1. HgZn4SeTe4 in R3m, #160: GGA-PBEsol shear modulus (Hill average) 21.04 GPa, Young's modulus (Hill average) 55.30 GPa, elastic constant C11 80.28 GPa, elastic constant C12 34.59 GPa, elastic constant C13 31.25 GPa, elastic constant C33 92.46 GPa
2. RbCdSbBr2Cl4 in C2, #5: GGA-PBEsol shear modulus (Hill average) 4.54 GPa, Young's modulus (Hill average) 12.25 GPa, highest zone-centre vibration of the computed cell 232.0 cm⁻¹, energy of mixing from RbCdSbCl6 and RbCdSbBr6 in the P312 structure -0.474 meV/atom, Poisson's ratio (Hill average) 0.348, longitudinal speed of sound in a polycrystal 2.392 km/s